Calculated properties

## abstraction saddle point of the gas-phase reaction Al(C2H5)3 + NH2 → Al(C2H4)(C2H5)2 + NH3, along the doublet reaction coordinate
ωB97X-D3(BJ) results
absolute frequency of the imaginary mode: 1096 cm^-1
aluminum–nitrogen interatomic distance for the additional bond joining the reactants: 1.92 Å
Mayer bond order (MBO) of the additional Al–N bond linking the reactants: 0.79
net charge of the first reactant fragment from Hirshfeld population analysis: 0.07 e
net unpaired spin population on the atoms from the first reactant: 0.88

## transition state of the gas-phase addition Mo((CH3)3CN)2Cl2 + HCl → Mo((CH3)3CNH)((CH3)3CN)Cl3, singlet-state reaction
ωB97X-D3(BJ) results
absolute frequency of the imaginary mode: 1142 cm^-1
net charge of the first reactant fragment from Hirshfeld population analysis: 0.17 e

## W(CH3)6 + SiH2Cl2 → W(CH3)5Cl + SiH2ClCH3 TS (ligand exchange, gas phase), singlet-state reaction
ωB97X-D3(BJ) results
absolute frequency of the imaginary mode: 168 cm^-1
net charge of the first reactant fragment from Hirshfeld population analysis: 0.17 e

## transition state for the gas-phase protolysis reaction SiH3OCH3 + H2 → SiH4 + CH3OH, singlet-state reaction
ωB97X-D3(BJ) results
absolute frequency of the imaginary mode: 1228 cm^-1
silicon–hydrogen interatomic distance for the additional bond joining the reactants: 1.94 Å
Mayer bond order (MBO) of the additional Si–H bond linking the reactants: 0.16
net charge of the first reactant fragment from Hirshfeld population analysis: 0.00 e